Calculated properties

* Co1 O4 V1 (space group C2/m), (001)-oriented surface, 5.9 Å thin film: DFT-PBEsol magnetic moment 0.33 μB per atom
* Fe1 Li1 O6 Ti2 (space group R3), point defect Na_Li, 1 out of 4: DFT-r2SCAN (remark: not the ground state) total spin moment per cell 20 Bohr magnetons, maximum site-projected spin moment 4.022 Bohr magnetons
* C3 O1 Sc8 (space group R-3m), neutral point defect C_i, 48-atom supercell: HISS mean density of states in a window of roughly ±0.4 eV centred on EF 0.360 states/eV per atom
* C3 Hf2 O1 Zr2 (space group R-3m), neutral point defect V_C (next to 6 Hf), 32-atom supercell: DFT-r2SCAN mean density of states in a window of roughly ±0.4 eV centred on EF 0.261 states/eV per atom
* La1 O6 Os1 Rb2 (space group Fm-3m), (110)-oriented surface, 12.1 Å thin film: DFT-PBEsol surface energy per unit area 0.79 J m⁻²
* C7 Mo2 Nb1 Ta4 (space group Cm), point defect Mn_Mo (site 1 of 2), 1 out of 6: DFT-PBEsol mean density of states in a window of roughly ±0.4 eV centred on EF 0.395 states/eV per atom, spin polarization ratio near the Fermi energy 0.64 %, total spin moment per cell 2.676 Bohr magnetons, maximum site-projected spin moment 2.393 Bohr magnetons
* Rh1 Sn4 (space group Ccce): PET-OMAD-S (machine-learned potential) (remark: without LO-TO splitting) highest-frequency Γ mode without LO–TO splitting 182 1/cm
* Bi2 Mg1 O4 (space group C2/m), (010)-oriented surface, 5.0 Å thin film: DFT-HSE06 electron affinity χ 3.09 eV
* V7Ni (space group Im-3m), Cu substituting for Ni, 1 in 4: DFT-PBEsol substitution energy 0.83 eV
* Zr2Ru3NiSi2Ge (space group Amm2): DFT-HSE06 calculated band gap Eg 0.00 eV
* Al1 N1 Y3 (space group Pm-3m): DFT-r2SCAN V/N 21.7 Å³ per atom
* Pt5 Ta3 (space group Cmmm): r²SCAN+rVV10+SOC mean density of states in a window of roughly ±0.4 eV centred on EF 0.627 states/eV per atom